Calculated properties

| compound | symmetry | case | method | remark | result |
|---|---|---|---|---|---|
| N loss from adsorbed MoN(CO)₃ to give Mo(CO)₃* and N* on β-Mo₂N(001) with Mo/N termination | - | - | optB88-vdW//rev-vdW-DF2 | this method puts whole depositions too far uphill | reaction energy for separately adsorbed reactants and products -0.17 eV |
| orthorhombic Na₂In | C222₁ | relaxed using the r2SCAN functional, a the shortest axis and b the longest | r²SCAN + spin-orbit coupling + Boltzmann transport with a constant mean free path | the same calculation in r2SCAN missed its lab check; its Fermi surface is small, so slight doping could change this greatly | apparent Hall density at T = 295 K based on the magnitude of the average RH 0.0296 ×10²² cm⁻³; 295 K Hall mobility per nm of MFP 6.89 cm2/V·s |
| the reaction CH3CH2OH* + Cl* → CH3CH2O* + HCl* on Ru(0001) | - | - | harmonic transition-state theory on rev-vdW-DF2 | this method missed its lab check on barriers | log10 of the forward reaction rate per site in s⁻¹ at unit coverages and 200 °C -3.8; log10 of the forward reaction rate per site in s⁻¹ at unit coverages and 300 °C -0.7; log10 of the forward reaction rate per site in s⁻¹ at unit coverages and 400 °C 1.5; log10 of the reverse rate constant in s⁻¹ at 300 °C, per site at unit coverages 8.4 |
| AlMe3 adsorbed on dried amorphous SiO2, with strained, exposed Si and 1.4 free OH per nm² | - | coverage 0.69 × 10¹⁴ cm⁻², molecular state | r²SCAN+rVV10 | partly dissociated, with a bond stretched by over 18%; one small patch, and a learned potential made the glass; the surface is metastable, as it has a lower form; at best metastable, as a reacted form is lower in r2SCAN+rVV10 | shortest bond length between an C atom of the adsorbate and an Si atom of the surface 1.91 Å; shortest bond length between an Al atom of the adsorbate and an O atom of the surface 1.83 Å; maximum change in Al–C bond length upon adsorption 0.421 Å |
| gaseous Si(NMe2)(OMe)3 | - | - | PBE0-D3(BJ) | - | r(Si-N) between the central atom and the ligand 1.698 Å; shortest Si-O distance, centre to ligand 1.627 Å; largest Si-O separation between central Si and a ligand O 1.637 Å; intrinsic atomic orbital partial charge on the central silicon 1.74 e; QTAIM charge on the central Si 3.24 e |
| an adlayer of atomic H on Al/Cu-terminated θ-CuAl2(101) | - | 1.41 nm² cell | harmonic free energies on r²SCAN+rVV10//rev-vdW-DF2 | not checked against measurements; rough, and ignores reactions | θeq at 200 °C and 10 Pa H₂ 0.0 per nm²; θeq at 300 °C and 10 Pa H₂ 0.0 per nm²; θeq at 400 °C and 10 Pa H₂ 0.0 per nm² |
| ZrO₂ (Pca2₁) doped with Ce at 6.25% of the cation sublattice | - | Zr₃₀Ce₂O₆₄ SQS (one configuration), (001) film strained biaxially by -3%, collective polarization reversal with role reversal of polar and spacer layers | HSE06 on r²SCAN+rVV10 geometries | - | theoretical band gap (at the transition state) 4.2 eV |
| EtOH adsorbed on hydroxylated anatase TiO2(001), with 4.7 terminal OH per nm² | - | coverage 0.78 × 10¹⁴ cm⁻², molecular state | RPA+rSE@PBEsol//r²SCAN+rVV10 | not checked against measurements; the real surface's reconstruction is left out | E_ads (negative for stable adsorption) -0.89 eV |
| amorphous Ga-Zn oxide (Ga:Zn = 1:2) | - | O atom (bonded to 3 Zn; to 4 Zn without the defect; 3.53 Å from the defect) at interstitial H (charge +1; as a hydroxyl; nearest metals Zn at 2.5 Å, Zn at 2.5 Å, Zn at 2.5 Å, Zn at 2.9 Å and Ga at 2.9 Å) | HSE06 on r²SCAN geometries | such values missed their lab check; a learned potential made the glass | ¹⁷O QCC (C_Q) 5.29 MHz |
| 4H-SiC | - | Hᵢ-Hᵢ complex, 4H polytype, charge 0, atom: C with 4 Si at 1.87 to 1.92 Å, 2.0 Å from the defect | PBEsol ΔSCF on r²SCAN geometries | such values missed their lab check | C 1s XPS chemical shift vs. the equivalent site in the defect-free crystal 0.07 eV; C 1s BE shift referenced to the mean over C sites in the pristine host 0.05 eV |
| monoclinic ordered Sc₀.₁₂₅Al₀.₈₇₅N | Cm | Re_Sc, chemically ordered alloy | r2SCAN | - | Re–N nearest-neighbour bond length for charge 0 2.00 Å; off-center distance of the Re dopant, charge state 0 0.37 Å; Re–N nearest-neighbour bond length for charge -2 1.87 Å; off-center distance of the Re dopant, charge state -2 0.73 Å |
| gaseous GeMe2Cl⁻ | - | singlet, anion of: chlorodimethylgermanium | ωB97X-D3(BJ) | - | zero point energy (ZPE) 1.973 eV |
| heterostructure of monolayer PtS₂ on polar monolayer α-In₂Se₃ | - | 2×2 on √3×√3 cells, rotated by 30°, the polar layer strained to fit, as the polar layer's dipole switches from away from PtS2 to toward it | r²SCAN+rVV10 | not checked against measurements | total-energy change per area, ΔE_tot/A 0.61 meV/Å^2; change in the electrostatic potential jump across the slab (upper minus lower vacuum) 2.617 V; Δ[⟨φ⟩(PtS₂ atoms) − ⟨φ⟩(polar-layer atoms)] 1.284 V |
| monolayer MoSe2 | - | etch step Cl2(g) → Cl (held as an anion, near the surface but with no covalent bond to it) + Cl (on 1 Se) (Cl2 breaking its Cl-Cl bond), 1.51 nm^2 surface supercell | HSE06-D3(BJ)//r²SCAN+rVV10 | not checked against measurements | adsorption energy E_ads prior to reaction, with negative values for exothermic adsorption -0.34 eV; reaction energy with the separated reactants as the zero of energy 0.57 eV |
| the gas-phase dissociation [(CuF)2]⁻ → CuF⁻ + CuF | - | - | ωB97M-V//ωB97X-D3(BJ) | not checked against measurements | E_diss at 0 K 2.67 eV |
| net deposition reaction Mo(PF₃)₆ (g) + 2 SiH₃N(CH₃)₂ (g) -> MoSi₂ (s) + 2 HN(CH₃)₂ (g) + 6 PF₃ (g) + 2 H₂ (g) | - | - | r²SCAN+rVV10//rev-vdW-DF2 | this method missed its lab check, putting depositions too far uphill | ΔEel for the reaction 3.05 eV; free energy change of the reaction at 200 °C, 1 bar of each gas -2.25 eV; free energy change of the reaction at 300 °C, 1 bar of each gas -3.28 eV; free energy change of the reaction at 400 °C, 1 bar of each gas -4.29 eV |
| TiF₄ + SiCl₃ → TiF₃ + SiCl₃F (abstraction, gas phase) | - | - | transition-state theory with Eckart tunneling on PBE0-D3(BJ)//ωB97X-D3(BJ) | not checked against measurements | decadic logarithm of the reaction rate constant in cm³ per molecule per second at 100 °C in the high-pressure limit -18.8; decadic logarithm of the reaction rate constant in cm³ per molecule per second at 200 °C in the high-pressure limit -17.8; decadic logarithm of the reaction rate constant in cm³ per molecule per second at 300 °C in the high-pressure limit -17.2; decadic logarithm of the reaction rate constant in cm³ per molecule per second at 400 °C in the high-pressure limit -16.7 |
| ZrO₂ (Pca2₁) doped with Te at 3.12% of the cation sublattice | - | no applied stress, Zr₃₁TeO₆₄ quasirandom supercell (one configuration), homogeneous reversal via polar-spacer layer interchange | r2SCAN | the same calculation in r2SCAN+rVV10 missed its lab check; another path to the same state is lower; real films switch at far lower fields | intrinsic coercive field from the maximum slope of the switching path, forward 14.1 MV/cm; Ec,int from the path's maximum slope, backward direction 14.1 MV/cm |
| pristine Pt(111) | - | trichloro(cyclopentadienyl)hafnium adsorbed, simulation cell cross-section 1.07 nm² | RPBE//r²SCAN+rVV10 | not checked against measurements; its electronic state is in doubt | molecular adsorption energy (negative if bound) 0.63 eV |
| amorphous 2:3:1 indium-gallium-zinc oxide | - | Ga atom (bonded to 4 O at 1.81 to 1.90 Å) (the lower in coupling of 2 such), pristine, quenched model 2 | HSE06 on r²SCAN geometries | such values missed their lab check; a learned potential made the glass | ⁷¹Ga quadrupole coupling constant (C_Q) 16.2 MHz |
| defect complex of an oxygen vacancy and an added fluorine atom near the a-Al₂O₃/a-InGaZnO₄ heterointerface | - | 1.5 Å into the a-InGaZnO₄ from interface 1 | HSE06 | one site in one model; a nearby site is lower; a lower state of another sort isn't counted; a lower structure may be missing; includes a wider rearrangement of the stack; not checked against measurements | Eb (positive if bound) vs. interstitial F 6.3 Å into amorphous InGaZnO₄, EF at the conduction band minimum of amorphous InGaZnO₄ 2.09 eV |
| amorphous Si₃N₄ with 4.3 NH₂ and 4.3 NH per 100 Å² of surface | - | reaction [C2H3O2]* + HfCp2Me2 → Me* + [C2H3O2]Hf(C5H5)2Me (HfCp2Me2 = bis(cyclopentadienyl)dimethylhafnium) at a full inhibitor layer of acetic acid (bound by AcOH + NH2* → C2H3O2* + NH3; 4.3 per nm²), simulation cell cross-section 1.16 nm² | optB88-vdW//r²SCAN+rVV10 | not checked against measurements; its edge-sharing tetrahedra may be unusually reactive; one patch of a glass that a learned potential made; other bonds change too; the slab has a lower form | ΔE_rxn (separated reactants → adsorbed products) -1.50 eV; reaction energy between isolated reactants and isolated products -0.75 eV |
| orthorhombic Pca2_1 ZrO₂:Al (6.25% of cation sites) with compensating vacancies on 1.56% and additional uncompensated vacancies on 3.12% of the O sites | - | fully relaxed (zero stress), one Zr₃₀Al₂O₆₁ SQS realization, single ferroelectric domain, Voigt axes 1 ∥ long lattice vector and 3 ∥ P counted from fluorite | r²SCAN+rVV10 | not checked against measurements | piezoelectric stress constant e33 -1.17 C/m²; piezoelectric stress constant e31 -0.59 C/m²; piezoelectric stress constant e32 -1.24 C/m²; piezoelectric stress constant e15 -0.06 C/m²; piezoelectric stress constant e24 1.05 C/m² |
| zinc blende InAs | F4̄3m | P_As, defect charge q = 0, n_def = 1 × 10^20 cm^-3, T = 300 K, RTA solution | r²SCAN + T-matrix and Boltzmann transport | this method missed its lab check; the host's gap nearly or wholly closes in this functional | cut-off frequency below which phonon modes account for 50% of the lattice heat conduction 1.1 THz; phonon MFP Λ at κ_cum/κL = 50% 390 nm |
| GaS monolayer, free-standing, with one top-side S point vacancy and one Ag atom | - | adsorption from the upper side, relaxed | r²SCAN+rVV10 | - | q_Bader(Ag) -0.15 e; Hirshfeld spin moment of Ag 0.20 μ_B; total spin moment M_tot 1 μ_B; distance of closest approach between Ag and Ga atoms 2.52 Å |
| the aqueous cleavage of the Si-N bond of Si(NH2)2-NH in the ring Si(NH2)2NH(SiH2NH) (a cluster model of silicon nitride) by acid hydrolysis with H3O⁺ | - | 3 further explicit waters, etchant at 1 mol/L, associative path | LC-ωPBE-D3(BJ)/SMD//B3LYP-D4 | this method missed its lab check; probably overstates the barrier, as another protonated group would leave first; ωB97M-V's Si-N barriers are far below those from measured etch rates | Gibbs free energy barrier at 25 °C (largest rise from the reactants or any preceding minimum) 16.7 kJ mol⁻¹; log10 of the reaction rate per bond in 1/s from the Eyring equation at 25 °C with 1 M etchant 9.9 |
| bare α-Al₂O₃(0001) slab | - | ordered monolayer of the carboxylic acid C12H24O3 (R-COOH → RCOO* + H*, R = 11-hydroxyundecyl, H* on a surface anion), surface density 5.11 molecules per nm², 1 in each cell | r²SCAN+rVV10 on rev-vdW-DF2 geometries | not checked against measurements | per-molecule reaction energy ΔEr (from the uncoated surface and gaseous reactant, ΔEr < 0 favorable) -3.18 eV |
| gaseous Ti(NH3) | - | name: amminetitanium | ωB97M-V//ωB97X-D3(BJ) | - | cation relaxation energy (E_relaxed − E_neutral geometry) -0.03 eV |
| free-standing (001) slab of tetragonal (P42/nmc) ZrO₂ with 2 cation layers | - | Miller indices referred to a 3.6 × 3.6 × 5.2 Å cell, clean surface | HSE06 on r²SCAN+rVV10 geometries | not checked against measurements; the k-mesh can miss a band edge | energy from the valence band maximum to the vacuum level (average of both surfaces) 8.35 eV; EA (average of both surfaces) 3.08 eV; theoretical band gap (counting any surface states) 5.3 eV |
| antiparallel bilayer of HfSe2 on ZrSe2 midway between AbC AcB and AbC BaC stacking | - | site letters run upward, cations lowercase and anions uppercase, layers constrained to equal in-plane lattice constants | LDA | not checked against measurements; rough, as the gap is nearly or fully closed | relative energy ΔE (reference: AbC AcB stacking) 14.22 meV per unit cell; vdW gap d_vdW (atomic plane to atomic plane) 3.035 Å; electrostatic potential step Δφ across the slab (vacuum above minus below) 47.6 mV |
| gaseous Co(EtCp)2 | - | name: bis(ethylcyclopentadienyl)cobalt | ωB97X-D3(BJ) | - | Hirshfeld charge on Co 0.11 e; Hirshfeld charge on each ethylcyclopentadienyl ligand -0.06 e; net Hirshfeld spin population at the Co site 0.86; Hirshfeld spin population on each ethylcyclopentadienyl ligand 0.07 |
| CHCHCHCCH* → CHCHCH* + CHC* on Si-terminated RhSi(011) (MnP-type, b < a < c) | - | - | r²SCAN+rVV10//rev-vdW-DF2 | not checked against measurements | reaction energy for separately adsorbed reactants and products 0.08 eV |